We ran r²SCAN+U on MgNi2CoO6 (R3) and found that its cell volume per atom is 9.2 Å^3/atom. When AgHgTe₂Tl (Pmc2₁) is calculated with r²SCAN+rVV10, the cell volume per atom is 29.9 Å^3/atom. We ran r²SCAN+rVV10 on ZrAs2O5 (C2/c) and found that its cell volume per atom is 14.2 Å^3/atom. When IrMnO₄ (Cmmm) is calculated with r²SCAN+U, the cell volume per atom is 10.2 Å^3/atom.